First-principles data

- Pb2Mg6Se4Te3S in Fmm2, -1% biaxial strain in the (001) plane: GGA-PBEsol hole mass (harmonic mean over directions) 1.925 m_e, energy relative to the unstrained cell 0.553 meV/atom, mean in-plane stress, positive in tension -0.282 GPa
- Cs2PdF6 in Fm-3m, using the Fr2PdF6 cell parameters: GGA-PBEsol (remark: doubtful) hole mass (harmonic mean over directions) 6.987 m_e
- Cs3TaS4 in I-42m: GGA-PBEsol hole mass (harmonic mean over directions) 1.997 m_e
- calcium thioaluminate (CaAl2S4) in I422: HSE (remark: doubtful) hole mass (harmonic mean over directions) 1.041 m_e